Computed values

Calculations on Pt on C's site in C (Fd-3m) (charge +1, spin 1/2, about C3v symmetry, nucleus: Pt with 7 C at 1.86 to 2.52 Å, part of the defect, 1.86 Å from the atom with the most spin) with r²SCAN on HSE06 geometries (remark: transition-metal guests' couplings missed their lab check; much of the isotropic part may be the PAW potential's error; the orbital term is left out, and may be large; in a test radical the isotropic part was over 25% off the all-electron value) yield a ¹⁹⁵Pt isotropic hyperfine constant of -238 MHz.